* Cs2Pt in P63/mmc: HSEsol E_form 0.0 eV/atom
* Ti6GaPb in P-6m2: PBE magnetic moment 0.0 μB per atom
* Co2PdNb4Se12 in C2/m: HSE06 theoretical bandgap 0.0 eV
* TiCuGe in P63mc: r2SCAN mass density 7.11 g/cm3, energy above the convex hull of competing phases 62 meV/atom, energy of cohesion 4.57 eV/atom, density of states at the Fermi energy 0.44 per eV per atom
* Cs2CdGeTe4 in I-42m: r2SCAN magnetic moment 0.0 μB per atom
* K2LiGaAs2 in Ibam: DD-r2SCANH with spin-orbit coupling theoretical bandgap 2.1 eV
* YCo2C2 in P63/mmc: r2SCAN shear elastic modulus 111 GPa, Young's modulus 284 GPa
* CuCl4 in P21/c: r2SCAN+rVV10 theoretical direct gap E_g^dir 1.07 eV